Computed values

Compound, Symmetry, System, Theory, Result
KPd2O3, R-3m, "+1% biaxial strain in the (0001) plane, other dimensions held", PBE, mean distance to the nearest neighbour 2.170 Å; shortest distance from K to its first shell of neighbours 2.712 Å; longest distance from K to its first shell of neighbours 2.851 Å
CSi2, C2/m, "-2.4% biaxial strain in the (100) plane, other dimensions held", PBE, mean distance to the nearest neighbour 1.793 Å; shortest distance from Si to its first shell of neighbours 1.913 Å; longest distance from Si to its first shell of neighbours 1.916 Å
V2W2SSe7, "P3m1, #156", same cell size and shape as Nb2W2SSe7, PBE+D3(BJ), mean distance to the nearest neighbour 2.501 Å; mean distance from the V site to its 6 nearest neighbours 2.492 Å
AlGaV2Se8, "C2, #5", "+1.5% biaxial strain parallel to (001), zero out-of-plane strain", PBEsol, mean distance to the nearest neighbour 2.303 Å; shortest distance from Se to its first shell of neighbours 2.279 Å; longest distance from Se to its first shell of neighbours 2.432 Å
tantalum(IV) sulfide (TaS2), -, "sheet, strained +4% along both in-plane axes", PBE, mean distance to the nearest neighbour 2.508 Å; height between the outermost atoms 2.947 Å; shortest distance from Ta to its first shell of neighbours 2.508 Å; longest distance from Ta to its first shell of neighbours 2.508 Å
Cd6Se5Te, "Cm, #8", "+1.6% biaxial strain parallel to (100), zero out-of-plane strain", LDA, mean distance to the nearest neighbour 2.646 Å; shortest distance from Te to its first shell of neighbours 2.764 Å; longest distance from Te to its first shell of neighbours 2.795 Å
wurtzite H4NF, -, strained +4.5% in shear between [1-100] and [0001], PBE, mean distance to the nearest neighbour 1.152 Å; shortest distance from F to its first shell of neighbours 1.655 Å; longest distance from F to its first shell of neighbours 1.679 Å
HfNbC2, "P4/mmm, #123", "+1.6% biaxial strain parallel to (100), zero out-of-plane strain", PBE, mean distance to the nearest neighbour 2.300 Å; shortest distance from C to its first shell of neighbours 2.300 Å; longest distance from C to its first shell of neighbours 2.313 Å